Computed values

Ga4Al2P3As3 (Pm, monoclinic), lead on the aluminum site (next to 2 As and 2 P), 1 in 4 / DFT-r2SCAN / substitutional energy 2.53 eV
HfZrTaSe6 (P3m1, trigonal), bismuth on the tantalum site, 1 in 4 / rVV10 / substitutional energy 1.23 eV
Ir8In (I4/mmm), Cu substituting for Ir (next to 2 In and 10 Ir), 1 in 24 / DFT (LDA) (remark: doubtful: it includes the strain energy of another functional's geometry) / substitutional energy 0.13 eV
Y4InS2 (P21/m), Ge substituting for In, 1 in 4 / DFT-PBEsol / substitutional energy -0.65 eV
Hf2TaS4Te2 (P3m1, trigonal), antimony on the tellurium site (next to 3 Ta), 1 in 8 / PET-OMAD-S (machine-learned potential) (remark: doubtful: it includes the strain energy of another functional's geometry) / substitutional energy 0.82 eV
Ga3AlSb4 (C2221, orthorhombic), tin on the antimony site (next to 4 Ga), 1 in 16 / DFT-r2SCAN (remark: doubtful) / substitutional energy 0.75 eV
cubic Laves phase YCo2, zirconium on the yttrium site, 1 in 8 / SOGGA11 / substitutional energy -0.21 eV
NbNiGe (I4/mmm, tetragonal), antimony on the germanium site, 1 in 10 / PET-OMAD-S (machine-learned potential) / substitutional energy 1.24 eV
Ca2Cu3Ge (P63/mmc, hexagonal), tin on the germanium site, 1 in 6 / DFT-HSE06 (remark: doubtful: it includes the strain energy of another functional's geometry) / substitutional energy 0.02 eV
Au (Fm-3m), V substituting for Au, 1 in 27 / DFT-r2SCAN / substitutional energy -0.10 eV
BaCa2Au2 (Cmc21, orthorhombic), strontium on the barium site, 1 in 6 / PET-OMAD-S (machine-learned potential) / substitutional energy -0.05 eV
InGaAs2 (Amm2, orthorhombic), selenium on the arsenic site (next to 1 As and 5 In), 1 in 24 / DFT-PBEsol / substitutional energy -0.48 eV
strontium orthostannate (Sr2SnO4) (Cmce, orthorhombic), iridium on the tin site, 1 in 4 / DFT-r2SCAN / substitutional energy 3.42 eV
Sc3In2GaN6 (P-3m1, trigonal), oxygen on the nitrogen site (next to 3 Ga and 3 In), 1 in 18 / DFT-PBEsol / substitutional energy -2.78 eV
chalcopyrite AgGaS2 (I-42d), Ge substituting for Ag, 1 in 8 / MACE-MPA-0 (machine-learned potential) / substitutional energy 1.12 eV
MgPd14Sb (P4/mmm, tetragonal), platinum on the palladium site (site 1 of 5), 1 in 28 / OFR2 (remark: doubtful: it includes the strain energy of another functional's geometry) / substitutional energy -0.11 eV
cubic perovskite BaMoO3 (Pm-3m), Mn substituting for Mo, 1 in 8 / DFT-PBEsol (remark: doubtful) / substitutional energy 0.79 eV
MgCd5ZnTe7 (R3m, rhombohedral), chlorine on the tellurium site (site 5 of 7), 1 in 21 / mBEEF (remark: doubtful: it includes the strain energy of another functional's geometry) / substitutional energy 0.25 eV
CdSiN2 (Pna21), C substituting for N (site 2 of 2), 1 in 16 / DFT-r2SCAN / substitutional energy 3.42 eV
chalcopyrite AgAlSe2 (I-42d), Sb substituting for Se, 1 in 16 / DFT (LDA) (remark: doubtful: it includes the strain energy of another functional's geometry) / substitutional energy 2.13 eV
strontium orthogermanate (Sr2GeO4) (P21/c, monoclinic), sulfur on the oxygen site (site 1 of 4), 1 in 16 / DFT-r2SCAN / substitutional energy 2.70 eV
Cd3HgZn4S8 (Pm, monoclinic), lithium on the zinc site (site 1 of 4), 1 in 8 / r2SCAN+rVV10 / substitutional energy 0.39 eV
NbMo11Al4 (Amm2, orthorhombic), cadmium on the aluminum site (next to 11 Mo and 1 Nb), 1 in 8 / r2SCAN+rVV10 / substitutional energy 2.32 eV
D022 vanadium trialuminide, silver on the aluminum site (site 1 of 2), 1 in 27 / DFT-r2SCAN / substitutional energy 1.41 eV
RhCoZnGa (F-43m, cubic), indium on the gallium site, 1 in 8 / DFT-r2SCAN / substitutional energy 0.98 eV
Au2Cu13 (P-1, triclinic), cadmium on the gold site, 1 in 4 / DFT-PBEsol / substitutional energy 0.35 eV
MgPd2Ag (P4/mmm, tetragonal), lithium on the palladium site, 1 in 16 / DFT-HSE06 / substitutional energy 0.17 eV
niobium diboride (NbB2) (P-3m1, trigonal), tungsten on the niobium site, 1 in 18 / r2SCAN+SOC / substitutional energy 2.15 eV
Y2V2O7 (Fd-3m, cubic), germanium on the vanadium site, 1 in 8 / DFT-PBEsol / substitutional energy 1.72 eV
Zr3CuAl3Si2 (P31m), Pb substituting for Al, 1 in 9 / optB88-vdW (remark: doubtful: it includes the strain energy of another functional's geometry) / substitutional energy 2.67 eV
Sc3Zn4Si2 (P31m, trigonal), gallium on the silicon site, 1 in 6 / OFR2 (remark: doubtful: it includes the strain energy of another functional's geometry) / substitutional energy 0.02 eV
MgAg2Zn (Fm-3m, cubic), lead on the magnesium site, 1 in 8 / DFT-r2SCAN / substitutional energy 1.39 eV